{"compound": "TlGaGeTe3", "space_group": "Cmcm", "method": "r2SCAN+rVV10", "mean Bader basin volume (Tl) [Å³]": 31.1, "mean Bader basin volume (Ga) [Å³]": 16.4, "mean Bader basin volume (Ge) [Å³]": 19.4, "mean Bader basin volume (Te) [Å³]": 37.7}
{"compound": "CoAuSe2", "space_group": "P6_3/mmc", "method": "DFT-r2SCAN", "nearest neighbours (Co–Se) [Å]": 2.37, "nearest neighbours (Au–Se) [Å]": 2.43}
{"compound": "Ti4MoN4", "space_group": "I4/m", "method": "DFT-r2SCAN", "remark": "metallic, and in good metals electrons carry most of the heat", "electronic thermal conductivity by Wiedemann Franz at 300 K (PBEsol) [W/(m K)]": 28, "bulk over shear modulus": 1.55, "longitudinal sound speed [km/s]": 9.14, "transverse sound speed [km/s]": 5.38, "mean sound speed [km/s]": 5.97, "Debye temperature [K]": 814, "minimum lattice thermal conductivity [W/(m K)]": 2.3}
{"compound": "CeOI", "space_group": "P4/nmm", "method": "r2SCAN+rVV10", "formation energy [eV per atom]": -2.99}
{"compound": "SrIn2As", "space_group": "Amm2", "method": "r2SCAN+rVV10", "volume [Å³ per atom]": 27.9}
{"compound": "BaAg2SiSeS3", "space_group": "P1", "method": "DFT-r2SCAN", "electron density of states mass [m_e]": 0.29, "effective density of conduction states at 300 K [per cm³]": 3.8e+18, "distance to the next conduction band [eV]": 1.34, "hole mass [m_e]": 0.46, "hole density of states mass [m_e]": 0.46, "effective density of valence states at 300 K [per cm³]": 7.9e+18}
{"compound": "BaLaPd8B2", "space_group": "P6/mmm", "method": "DFT-r2SCAN", "mean Bader charge (Ba) [e]": 1.24, "mean Bader charge (La) [e]": 1.67, "mean Bader charge (Pd) [e]": -0.39, "mean Bader charge (B) [e]": 0.09}
{"compound": "YMnB", "space_group": "P4/nmm", "method": "r2SCAN+rVV10", "magnetisation [T]": 0.48, "spin polarisation at Fermi level [%]": -10}
{"compound": "SrCoNiAs2", "space_group": "I-4m2", "method": "DFT-r2SCAN", "interband ε2 (0.5 eV)": 49, "interband ε2 (0.75 eV)": 28, "interband ε2 (1 eV)": 18, "interband ε2 (1.25 eV)": 14, "interband ε2 (1.5 eV)": 13, "interband ε2 (2 eV)": 8.8}
{"compound": "SrZn3Ti4O12", "space_group": "Im-3", "method": "DFT-HSE06", "computed band gap [eV]": 3.55}
{"compound": "Sc2Si3", "space_group": "Fdd2", "method": "DFT-r2SCAN", "formation energy [eV per atom]": -0.61}
{"compound": "PdH2I8", "space_group": "P-1", "method": "r2SCAN+rVV10", "mean Bader charge (Pd) [e]": 0.21, "mean Bader charge (H) [e]": -0.01, "mean Bader charge (I) [e]": -0.02}
{"compound": "BaCd(SeO3)2", "space_group": "Pnma", "method": "DFT-r2SCAN", "distance to the next valence band [eV]": 0.00}
{"compound": "Ba2GaSbS5", "space_group": "Cmc2_1", "method": "r2SCAN+rVV10", "mean electron effective mass [electron masses]": 0.39}
{"compound": "MgV2Rh3", "space_group": "P4/mmm", "method": "DFT-r2SCAN", "log moment slope with log volume": 2.03, "hydrostatic bulk modulus [GPa]": 173}
{"compound": "YPd2GeSi", "space_group": "I4mm", "method": "DFT-r2SCAN", "remark": "metallic, and in good metals electrons carry most of the heat", "bulk over shear modulus": 2.64, "longitudinal sound speed [km/s]": 5.12, "transverse sound speed [km/s]": 2.57, "mean sound speed [km/s]": 2.88, "Debye temperature [K]": 330, "minimum lattice thermal conductivity [W/(m K)]": 0.84}